We ran ωB97M-V/SMD//B3LYP-D4 on the aqueous cleavage of the Ge-S bond of Ge(OH)3-SGeH3 (a cluster model of sulfur-passivated germanium) by H3PO4 (3 additional explicit H₂O, etchant at 1 mol L⁻¹, associative reaction path) (remark: this method missed its lab check) and found that its Gibbs free energy of the reactant complex relative to the separated reactants at 25 °C is 20.8 kJ mol⁻¹.
When Mg on Si's site next to S on O's site in alpha-quartz SiO2 (space group P3221) (charge -1, spin 1/2, about C1 symmetry, nucleus: Si with 3 O at 1.61 Å and 1 S at 2.08 Å, 2.08 Å from the atom with the most spin) is calculated with DD-PBE0 on HSE06 geometries, the Voronoi atomic spin population ρ is 0.020 electrons.
When an In atom (with a share of the trapped electrons; neighbours O at 2.14, 2.15, 2.18, 2.24 and 2.39 Å; nearest metal In at 3.11 Å; 1.97 Å from the defect) at an O vacancy with one H 2.8 Å away (charge -1; as H on metal; the missing O was bonded to 4 In; the metals nearest to the vacant site are In at 1.7 Å, In at 2.0 Å, In at 2.2 Å, In at 2.4 Å and Ga at 3.4 Å) in amorphous In-Ga-Zn oxide (In:Ga:Zn = 3:2:1) is calculated with LAK ΔSCF on r2SCAN geometries (remark: not checked against measurements; a learned potential made the glass; it may ionize in a larger cell; metals trap two of the electrons, and in HSE06 such forms are almost never as stable as charge +1; without the cell's charged background, about 0.2 eV higher per unit of positive charge), the In 3d BE shift vs. mean In BE of the defect-free film is -0.35 eV.
When an B interstitial at the metastable configuration of the coincidence-lattice interface between Al-terminated θ-CuAl$_2$(001) and N-terminated WC-type TaN(0001) (area per solute 1.08 nm², supercell with 3:15 surface cells, rotation angle 15°, in-plane strains in TaN of 0.1% and -3.7%) is calculated with RPBE (remark: not checked against measurements; an idealized interface, with no sites tried inside the TaN; the clean interface may be only metastable; a lower structure may exist), the minimum segregation energy over all sites, referenced to an interstitial site in bulk CuAl$_2$ (negative = attractive) is -0.48 eV.
When Si diffusion along the coincidence interface of Mo(001) with TiN(001) (surface cell ratio 8:9, misorientation 45°, ε1 = -0.7% and ε2 = -0.7% in TiN) is calculated with PBEsol (remark: the same calculation in r2SCAN missed its lab check; an idealized interface), the Si_Mo–V_Mo pair migration barrier along [010] is 2.71 eV, the Si_Mo–V_Mo pair migration barrier along [$\bar{1}$00] is 2.71 eV, the Si interstitial(cy) migration barrier along [010] is 2.49 eV and the Si interstitial(cy) migration barrier along [$\bar{1}$00] is 2.49 eV.
We ran ωB97M-V//ωB97X-D3(BJ) on Si(NH$_2$)$_3$(OCH$_3$) + NH$_3$ → Si(NH$_2$)$_4$ + CH$_3$OH (gas-phase protonolysis) and found that its Eckart transmission coefficient for the highest-energy transition state at 100 °C is 1.9, its Eckart transmission coefficient for the highest-energy transition state at 200 °C is 1.5, its Eckart transmission coefficient for the highest-energy transition state at 300 °C is 1.3 and its Eckart transmission coefficient for the highest-energy transition state at 400 °C is 1.2.
When one CO2 molecule in a-TiSi$_2$O$_6$ (at one cell's bottleneck, in a ring of 2 Ti, 4 Si and 6 O atoms, centred 2.3 Å from the nearest atom of the undisturbed glass, closest contact C to O 2.51 Å) is calculated with r2SCAN+rVV10 (remark: a learned potential made the glass; bonds of the glass change; for the intact gas, which may also react with the glass), the site-to-site jump distance across the barrier is 6.5 Å, the largest net atomic displacement in the glass network on barrier crossing is 0.5 Å, the diffusion barrier of that individual hop from its less stable site, with coarser settings is 1.08 eV and the single-hop migration barrier from the deeper site (coarser settings) is 1.20 eV.
We ran ωB97M-V/C-PCM//B3LYP-D4 on aqueous HF/H$_3$O⁺ cleavage of the B-N bond of the B(NH$_2$)$_2$-NHB(NH$_2$)$_2$ cluster, a model of boron nitride (3 extra explicit H2O, [preassociated etchant] = 1 M, associative mechanism) (remark: this method missed its lab check) and found that its Gibbs free energy of the reactant complex relative to the separated reactants at 25 °C is -44.5 kJ mol⁻¹, its Gibbs free energy of the first transition state (B-F bond formation) relative to the separated reactants at 25 °C is -15.1 kJ mol⁻¹, its ΔG(INT1, adduct) at 25 °C relative to separated reactants is -81.1 kJ mol⁻¹, its free energy of the hydrogen-transfer transition state TS2 with respect to the isolated reactants at 25 °C is -71.2 kJ mol⁻¹, its relative Gibbs energy of the adduct INT2 (25 °C, separated reactants as zero) is -115.6 kJ mol⁻¹ and its relative Gibbs energy of intermediate 3 (adduct, 25 °C, separated reactants = 0) is -58.0 kJ mol⁻¹.
We ran ωB97M-V//r2SCAN+rVV10 on the reaction Zr* + 4 F* + 2 NH3(g) → Zr vacancy + ZrF4(NH3)2(g) at a top Zr atom (originally bonded to 6 F) on amorphous ZrF$_4$ (1.39 nm² surface cell) (remark: not checked against measurements; one site of one small amorphous model) and found that its energy of the overall reaction per atom removed is 1.07 eV.
We ran rev-vdW-DF2 on an ordered monolayer of the phosphonic acid C7H9O3P (R-PO(OH)2 → RPO3H* + ½ H2, R = benzyl) on bare Ru(0001) surface (4.54 molecules per square nanometre, with 2 in the computational cell) (remark: not checked against measurements) and found that its monolayer formation energy per molecule from the uncoated substrate and the vapor (negative values favorable) is -2.25 eV, its reaction energy per unit area relative to the uncoated surface and gas-phase molecules (negative = favorable) is -10.2 eV/nm² and its substrate work function before coating is 5.34 eV.
We ran r2SCAN-D4/SMD//B3LYP-D4 on the oxidation of the Si-Ge bond of Si(GeH$_3$)$_3$-GeH$_3$, a molecular model of SiGe, by CH₃C(O)OOH with HF in aqueous solution (microsolvated by 3 additional waters, 1 M etchant with its components preassociated, oxidation in a single step) (remark: this method missed its lab check) and found that its Gibbs free energy of the reactant complex relative to the separated reactants at 25 °C is 24.2 kJ mol⁻¹, its Gibbs energy of the transition state relative to the separated reactants (Si-O forms, Ge-O forms, Si-Ge breaks, O-O breaks and 3 H transfers, 25 °C) is 94.9 kJ mol⁻¹ and its Gibbs free energy of the product complex relative to the separated reactants at 25 °C is -370.4 kJ mol⁻¹.
We ran binary-encounter-Bethe (BEB) theory on Hartree-Fock orbitals with an ωB97M-V threshold on gaseous AlH3(SMe2) (name: (dimethyl sulfide)trihydridoaluminium) (remark: this method missed its lab check) and found that its maximum total electron-impact ionization cross section is 13.7 Å².
When a random distribution of Ag on the Al sublattice of intermetallic NiAl (space group Pm$\bar{3}$m, cubic) (11.8 defects per 100 lattice sites, i.e. 24% of the Al sublattice) is calculated with PBEsol, the g(E$_F$), electronic density of states per atom at the Fermi level is 0.49 states/(eV atom).
We ran B3LYP-D4/C-PCM on HF$_2$⁻-induced Ge–Ge cleavage of GeH$_2$(GeH$_3$)-GeH$_3$ in water (cluster model for Ge) (no added explicit waters, c(etchant) = 1 mol dm⁻³, adduct-free direct pathway) (remark: this method missed its lab check; with so few waters the barrier may be far off; ωB97M-V's barriers for Ge and SiGe are far above those from measured etch rates) and found that its free-energy increase ΔG at 25 °C between the two states identified by ωB97M-V as setting the barrier is 147.5 kJ mol⁻¹.
We ran PBE0-D3(BJ) on r2SCAN+rVV10 geometries on the reaction Si-CH3 + HBr → Si-Br + CH4 of one molecule with one Si-CH3 bond in porous low-k organosilicate glass (SiCOH) with two methyl groups per three Si atoms (simulated as Si$_{27}$C$_{18}$O$_{45}$H$_{54}$) (scissile bond of 1.84 Å chosen to give a low-energy transition structure, attacked Si center bearing 3 O and 1 C, departing C bearing 3 H and 1 Si, angled 111°, 111° and 111° from that bond) (remark: barely checked against measurements; the glass is a bond-switching model; probably about 0.2 eV too low, to judge by coupled cluster on molecules) and found that its ΔE‡ (relative to the separated gas molecule and glass) is 1.34 eV and its ΔE‡ relative to the molecule's lowest minimum beside the bond is 1.78 eV.
When a Zn atom (bonded to 4 O; 3.49 Å from the defect) at interstitial H (charge +1; as a hydroxyl; nearest metals Zn at 2.4 Å, Ga at 2.7 Å, Zn at 2.8 Å, Ga at 2.8 Å and Zn at 2.9 Å) in low-density a-InGaZnO$_4$ model with ρ = 5.53 g·cm⁻³ is calculated with r²SCAN (remark: not checked against measurements; a learned potential made the glass; without the cell's charged background, about 0.2 eV higher per unit of positive charge; with the core hole its sign may differ), the Zn 1s binding energy shift without final-state effects, relative to the Zn average in the defect-free film is -0.15 eV and the initial-state Zn 1s core-level shift (CLS) from the same atom's binding energy in the pristine structure is 0.06 eV.
We ran r²SCAN on a defect pair of a Hf atom occupying an Al lattice site and an O atom occupying a N lattice site in AlN (aluminum nitride) (charge -2, C1 symmetry, atom: the defect's O, with 3 Al and 1 Hf as neighbours) and found that its ω$_E$ (stiffest axis, all other atoms clamped) is 674 cm^-1, its second-highest vibrational wavenumber from the single-atom partial Hessian (all other atoms frozen) is 624 cm^-1, its Einstein wavenumber along the softest principal axis (all other atoms fixed) is 388 cm^-1 and its ω$_E$ (stiffest axis, all other atoms clamped, 72-site cell, 1 k-point) is 676 cm^-1.
We ran r2SCAN ΔSCF on r2SCAN+rVV10 geometries on a Cl atom (in Cl3Ti; bonded to Ti; Cl-Ti 2.21 Å) of the adsorbed product of the step TiCl4 → TiCl3* + Cl* on bare (100) face of MgO (surface coverage 0.71 nm⁻²) (remark: not checked against measurements; the product may have lower forms) and found that its Cl 2p3/2 XPS chemical shift referenced to the Cl atom bonded to Ti in the free TiCl$_4$ molecule is -2.71 eV, its initial-state contribution to the Cl 2p3/2 core-level shift relative to Cl bonded to Ti in gas-phase TiCl$_4$ is -1.72 eV and its electronic relaxation part of the chlorine 2p3/2 XPS shift, referenced to Cl attached to Ti in TiCl$_4$ vapour is -0.99 eV.
When a defect pair of a Mg atom occupying an In lattice site and a Si atom occupying an In lattice site in InP (indium phosphide) (charge 0, Cs symmetry, local vibrational mode: the highest of 12 found about its light atoms, mainly a stretch of P-Si) is calculated with r²SCAN (remark: further local modes may be missing), the ω$_{harm}$ is 427 cm^-1, the ω$_{harm}$ (64-site cell, 1 k-point) is 427 cm^-1 and the harmonic vibrational frequency with silicon-30 substituted for the defect's silicon-28 atom is 419 cm^-1.
When the Ti monomer at an A step (square microfacet) on Hf(0001) is calculated with transition-state theory on PBEsol (remark: the same calculation in r2SCAN+rVV10 missed its lab check on barriers), the Γ$_{edge}$ per path for hops along the step foot at 25 °C is 4100 s⁻¹, the Γ$_{edge}$ per path for hops along the step foot at 100 °C is 270000 s⁻¹, the Γ$_{edge}$ per path for hops along the step foot at 250 °C is 3.3e+07 s⁻¹ and the Γ$_{edge}$ per path for hops along the step foot at 400 °C is 4.7e+08 s⁻¹.
When the reaction RuF5* → RuF4* + F* on Al-terminated RuAl(100) precovered with 4.7 C2H5 per nm² (1.07 nm² cell) is calculated with harmonic transition-state theory on optB88-vdW//rev-vdW-DF2 (remark: the same calculation in rev-vdW-DF2 missed its lab check on clean surfaces' barriers; the layer rearranges into a higher form than its reference, and a lower one may exist; it may split as it lands; may be too fast, as any rise to the separated fragments isn't counted), the log10 k$_{fwd}$ (s⁻¹) at 200 °C is 4.9, the log10 k$_{fwd}$ (s⁻¹) at 300 °C is 6.4 and the log10 k$_{fwd}$ (s⁻¹) at 400 °C is 7.4.
We ran rev-vdW-DF2 on a 4-atom Re cluster on monolayer h-BN (lowest form found, unreacted with the surface) (remark: the same calculation in r2SCAN+rVV10 missed its lab check; the flat form isn't level) and found that its energy gain per atom on clustering of isolated adatoms (positive if clustering is favourable) is 3.55 eV, its ΔE for detaching one adatom to infinite separation on the surface is 5.34 eV, its excess energy per atom relative to the bulk metal is 4.34 eV, its cluster binding energy per atom with respect to atoms in vacuum (> 0 if bound) is 3.74 eV and its ΔE of fission into supported clusters of size 2 and 2 is 5.18 eV.
When N at an interstitial site in Ti$_2$AlC (titanium aluminum carbide) (space group P6$_3$/mmc, hexagonal) (energetically preferred site, N with 3 Al and 2 Ti neighbors, referenced to N$_2$ gas) is calculated with RPBE on rescaled r2SCAN geometries (remark: not checked against measurements), the energy of solution ΔE$_{sol}$ (ZPE not included) is -0.81 eV and the energy of solution corrected for zero-point vibrations using r2SCAN frequencies is -0.78 eV.
When an O atom (neighbours In at 2.07 Å (which has 6 O), In at 2.16 Å (6 O), In at 2.23 Å (6 O), In at 2.41 Å (6 O)) in amorphous In-Ga-Zn-O (In:Ga:Zn = 4:1:1) (sample 7, generated by quenching, no defect introduced) is calculated with LAK ΔSCF on r2SCAN geometries (remark: not checked against measurements; a learned potential made the glass), the O 1s BE shift vs. mean O BE of the defect-free film is -0.86 eV.